O9 Sc2 Se3 [P6<sub>3</sub>/m] was studied in r2SCAN meta-GGA, where its upper limit of the phonon spectrum equals 946 cm^-1, its first moment of the normalized phonon density of states equals 367 cm^-1, its Debye temp. (from avg. phonon frequency) equals 704 K, its largest gap in the phonon spectrum equals 151 cm^-1, its vibrational zero-point energy equals 68.3 meV atom⁻¹ and its c<sub>V</sub>(298 K) equals 0.559 J/(g K).
Within r2SCAN meta-GGA, Ca1 Mo1 N3 [C2/m] is found to have an upper limit of the phonon spectrum of 991 cm^-1, a first moment of the normalized phonon density of states of 396 cm^-1, a Debye temp. (from avg. phonon frequency) of 759 K, a largest gap in the phonon spectrum of 126 cm^-1, a vibrational zero-point energy of 73.6 meV atom⁻¹ and a c<sub>V</sub>(298 K) of 0.513 J/(g K).
In the lab, GaSb (F-43m) shows a zone-centre LO phonon of 240 cm⁻¹ (300 K) and a Debye temperature of 269 K (zincblende, calorimetric, low-temperature limit). Within r2SCAN+rVV10, zinc-blende GaSb [F-43m] is found to have an upper limit of the phonon spectrum of 235 cm^-1, a frequency of the highest longitudinal optical (LO) mode at the Γ point of 235 cm^-1, a first moment of the normalized phonon density of states of 148 cm^-1, a Debye temp. (from avg. phonon frequency) of 283 K, a largest gap in the phonon spectrum of 20 cm^-1 and a vibrational zero-point energy of 27.5 meV atom⁻¹.
Within r2SCAN+U, Cr1 F6 Ga1 [R-3] is found to have an upper limit of the phonon spectrum of 689 cm^-1, a frequency of the highest longitudinal optical (LO) mode at the Γ point of 685 cm^-1, a first moment of the normalized phonon density of states of 326 cm^-1, a Debye temp. (from avg. phonon frequency) of 626 K, a largest gap in the phonon spectrum of 33 cm^-1 and a vibrational zero-point energy of 60.7 meV atom⁻¹.
Experiment gives MgF2 (rutile, P42/mnm) a Debye temperature of 602 K (from elastic constants). MgF2 [Pa-3] was studied in r2SCAN meta-GGA, where its upper limit of the phonon spectrum equals 608 cm^-1, its frequency of the highest longitudinal optical (LO) mode at the Γ point equals 608 cm^-1, its first moment of the normalized phonon density of states equals 321 cm^-1, its Debye temp. (from avg. phonon frequency) equals 616 K, its largest gap in the phonon spectrum equals 0 cm^-1 and its vibrational zero-point energy equals 59.7 meV atom⁻¹.
Se4 Sn1 Sr3 [Pmm2] was studied in r2SCAN+rVV10, where its upper limit of the phonon spectrum equals 200 cm^-1, its frequency of the highest longitudinal optical (LO) mode at the Γ point equals 200 cm^-1, its first moment of the normalized phonon density of states equals 112 cm^-1, its Debye temp. (from avg. phonon frequency) equals 216 K, its largest gap in the phonon spectrum equals 0 cm^-1 and its vibrational zero-point energy equals 20.9 meV atom⁻¹.
Ba3 Mo1 O9 Sc2 [P-3m1] was studied in r2SCAN meta-GGA, where its upper limit of the phonon spectrum equals 791 cm^-1, its first moment of the normalized phonon density of states equals 305 cm^-1, its Debye temp. (from avg. phonon frequency) equals 584 K, its largest gap in the phonon spectrum equals 141 cm^-1, its vibrational zero-point energy equals 56.7 meV atom⁻¹ and its c<sub>V</sub>(298 K) equals 0.410 J/(g K).
Within r2SCAN meta-GGA, As2 Ni4 Sb2 Zr3 [I-42m] is found to have an upper limit of the phonon spectrum of 270 cm^-1, a frequency of the highest longitudinal optical (LO) mode at the Γ point of 268 cm^-1, a first moment of the normalized phonon density of states of 178 cm^-1, a Debye temp. (from avg. phonon frequency) of 341 K, a largest gap in the phonon spectrum of 0 cm^-1 and a vibrational zero-point energy of 33.1 meV atom⁻¹.
BaSr2Te3 [P-3m1] was studied in r2SCAN+rVV10, where its upper limit of the phonon spectrum equals 160 cm^-1, its frequency of the highest longitudinal optical (LO) mode at the Γ point equals 160 cm^-1, its first moment of the normalized phonon density of states equals 92 cm^-1, its Debye temp. (from avg. phonon frequency) equals 177 K, its largest gap in the phonon spectrum equals 0 cm^-1 and its vibrational zero-point energy equals 17.2 meV atom⁻¹.
Within r2SCAN meta-GGA, F2 K1 N1 O1 [Pnma] is found to have an upper limit of the phonon spectrum of 2066 cm^-1, a frequency of the highest longitudinal optical (LO) mode at the Γ point of 2066 cm^-1, a first moment of the normalized phonon density of states of 327 cm^-1, a Debye temp. (from avg. phonon frequency) of 628 K, a largest gap in the phonon spectrum of 1500 cm^-1 and a vibrational zero-point energy of 60.9 meV atom⁻¹.
enargite-type Cu<sub>3</sub>SbS<sub>4</sub> was studied in r2SCAN meta-GGA (remark: may be too low, without LO-TO splitting), where its upper limit of the phonon spectrum equals 337 cm^-1.
Al1 F6 Fr1 Ni1 [Imma] was studied in r2SCAN+U, where its upper limit of the phonon spectrum equals 698 cm^-1, its frequency of the highest longitudinal optical (LO) mode at the Γ point equals 681 cm^-1, its first moment of the normalized phonon density of states equals 295 cm^-1, its Debye temp. (from avg. phonon frequency) equals 565 K, its largest gap in the phonon spectrum equals 0 cm^-1 and its vibrational zero-point energy equals 54.8 meV atom⁻¹.
Ta4N5 [I4/m] was studied in r2SCAN meta-GGA, where its upper limit of the phonon spectrum equals 718 cm^-1, its first moment of the normalized phonon density of states equals 369 cm^-1, its Debye temp. (from avg. phonon frequency) equals 708 K, its largest gap in the phonon spectrum equals 130 cm^-1, its vibrational zero-point energy equals 68.7 meV atom⁻¹ and its c<sub>V</sub>(298 K) equals 0.210 J/(g K).
Se1 Si1 [Cmc2<sub>1</sub>] was studied in r2SCAN+rVV10, where its upper limit of the phonon spectrum equals 528 cm^-1, its first moment of the normalized phonon density of states equals 245 cm^-1, its Debye temp. (from avg. phonon frequency) equals 470 K, its largest gap in the phonon spectrum equals 20 cm^-1, its vibrational zero-point energy equals 45.6 meV atom⁻¹ and its c<sub>V</sub>(298 K) equals 0.401 J/(g K).
Within r2SCAN+U, olivine LiFeAsO<sub>4</sub> is found to have an upper limit of the phonon spectrum of 892 cm^-1, a frequency of the highest longitudinal optical (LO) mode at the Γ point of 892 cm^-1, a first moment of the normalized phonon density of states of 377 cm^-1, a Debye temp. (from avg. phonon frequency) of 724 K, a largest gap in the phonon spectrum of 203 cm^-1 and a vibrational zero-point energy of 70.2 meV atom⁻¹.
Ag2 Cr3 S8 Sb1 [R-3m] was studied in r2SCAN meta-GGA (remark: may be too low, without LO-TO splitting), where its upper limit of the phonon spectrum equals 380 cm^-1.
Within r2SCAN+rVV10, Cl4 Cs2 Pt1 [P4/mmm] is found to have an upper limit of the phonon spectrum of 324 cm^-1, a first moment of the normalized phonon density of states of 137 cm^-1, a Debye temp. (from avg. phonon frequency) of 262 K, a largest gap in the phonon spectrum of 110 cm^-1, a vibrational zero-point energy of 25.4 meV atom⁻¹ and a c<sub>V</sub>(298 K) of 0.275 J/(g K).
NaBaP [P-62m] was studied in r2SCAN+rVV10, where its upper limit of the phonon spectrum equals 262 cm^-1, its frequency of the highest longitudinal optical (LO) mode at the Γ point equals 262 cm^-1, its first moment of the normalized phonon density of states equals 141 cm^-1, its Debye temp. (from avg. phonon frequency) equals 271 K, its largest gap in the phonon spectrum equals 14 cm^-1 and its vibrational zero-point energy equals 26.2 meV atom⁻¹.
Ir1 Ni1 O6 Te1 [P-31c] was studied in r2SCAN+U (remark: may be too low, without LO-TO splitting), where its upper limit of the phonon spectrum equals 686 cm^-1.
Ba5PtSe4 [I4/mmm] was studied in r2SCAN+rVV10, where its upper limit of the phonon spectrum equals 170 cm^-1, its frequency of the highest longitudinal optical (LO) mode at the Γ point equals 170 cm^-1, its first moment of the normalized phonon density of states equals 93 cm^-1, its Debye temp. (from avg. phonon frequency) equals 178 K, its largest gap in the phonon spectrum equals 0 cm^-1 and its vibrational zero-point energy equals 17.2 meV atom⁻¹.
Within r2SCAN meta-GGA, Ru3 Ta1 [I4/mmm] is found to have an upper limit of the phonon spectrum of 234 cm^-1, a first moment of the normalized phonon density of states of 152 cm^-1, a Debye temp. (from avg. phonon frequency) of 291 K, a largest gap in the phonon spectrum of 0 cm^-1, a vibrational zero-point energy of 28.2 meV atom⁻¹ and a c<sub>V</sub>(298 K) of 0.196 J/(g K).
Ba6 Cl2 H1 N3 [P-3m1] was studied in r2SCAN+rVV10, where its upper limit of the phonon spectrum equals 801 cm^-1, its frequency of the highest longitudinal optical (LO) mode at the Γ point equals 801 cm^-1, its first moment of the normalized phonon density of states equals 173 cm^-1, its Debye temp. (from avg. phonon frequency) equals 332 K, its largest gap in the phonon spectrum equals 64 cm^-1 and its vibrational zero-point energy equals 32.2 meV atom⁻¹.
Zn2GeS4 [I-42m] was studied in r2SCAN meta-GGA, where its upper limit of the phonon spectrum equals 412 cm^-1, its frequency of the highest longitudinal optical (LO) mode at the Γ point equals 412 cm^-1, its first moment of the normalized phonon density of states equals 224 cm^-1, its Debye temp. (from avg. phonon frequency) equals 431 K, its largest gap in the phonon spectrum equals 23 cm^-1 and its vibrational zero-point energy equals 41.7 meV atom⁻¹.
Within r2SCAN+rVV10, Ac2 Ce1 Rb3 S6 [C2/m] is found to have an upper limit of the phonon spectrum of 269 cm^-1, a frequency of the highest longitudinal optical (LO) mode at the Γ point of 269 cm^-1, a first moment of the normalized phonon density of states of 140 cm^-1, a Debye temp. (from avg. phonon frequency) of 269 K, a largest gap in the phonon spectrum of 34 cm^-1 and a vibrational zero-point energy of 26.1 meV atom⁻¹.
Ag2 Sn1 Te3 [Cmc2<sub>1</sub>] was studied in r2SCAN+rVV10 (remark: may be too low, without LO-TO splitting), where its upper limit of the phonon spectrum equals 203 cm^-1.
Hf1 Pd4 Sb4 Ti2 [I-42m] was studied in r2SCAN meta-GGA, where its upper limit of the phonon spectrum equals 249 cm^-1, its first moment of the normalized phonon density of states equals 155 cm^-1, its Debye temp. (from avg. phonon frequency) equals 297 K, its largest gap in the phonon spectrum equals 0 cm^-1, its vibrational zero-point energy equals 28.8 meV atom⁻¹ and its c<sub>V</sub>(298 K) equals 0.219 J/(g K).
Cu1 Se1 Sr1 Te2 Y1 [Cmcm] was studied in r2SCAN+rVV10, where its upper limit of the phonon spectrum equals 214 cm^-1, its frequency of the highest longitudinal optical (LO) mode at the Γ point equals 214 cm^-1, its first moment of the normalized phonon density of states equals 114 cm^-1, its Debye temp. (from avg. phonon frequency) equals 219 K, its largest gap in the phonon spectrum equals 0 cm^-1 and its vibrational zero-point energy equals 21.3 meV atom⁻¹.
Within r2SCAN meta-GGA, Cu6 La6 O17 [P312] (remark: may be too low, without LO-TO splitting) is found to have an upper limit of the phonon spectrum of 675 cm^-1.
Within r2SCAN meta-GGA, Ca2YAgS4 [P2/m] is found to have an upper limit of the phonon spectrum of 343 cm^-1, a frequency of the highest longitudinal optical (LO) mode at the Γ point of 343 cm^-1, a first moment of the normalized phonon density of states of 175 cm^-1, a Debye temp. (from avg. phonon frequency) of 336 K, a largest gap in the phonon spectrum of 0 cm^-1 and a vibrational zero-point energy of 32.6 meV atom⁻¹.
Within r2SCAN+U, Cr1 Fe1 O6 Y2 [P2<sub>1</sub>/c] is found to have an upper limit of the phonon spectrum of 674 cm^-1, a first moment of the normalized phonon density of states of 352 cm^-1, a Debye temp. (from avg. phonon frequency) of 675 K, a largest gap in the phonon spectrum of 62 cm^-1, a vibrational zero-point energy of 65.4 meV atom⁻¹ and a c<sub>V</sub>(298 K) of 0.506 J/(g K).
Within r2SCAN meta-GGA, La3 O7 Pt1 [Cmcm] (remark: may be too low, without LO-TO splitting) is found to have an upper limit of the phonon spectrum of 608 cm^-1.
IrSiSe [P21/c] was studied in r2SCAN meta-GGA, where its upper limit of the phonon spectrum equals 510 cm^-1, its first moment of the normalized phonon density of states equals 238 cm^-1, its Debye temp. (from avg. phonon frequency) equals 457 K, its largest gap in the phonon spectrum equals 78 cm^-1, its vibrational zero-point energy equals 44.3 meV atom⁻¹ and its c<sub>V</sub>(298 K) equals 0.220 J/(g K).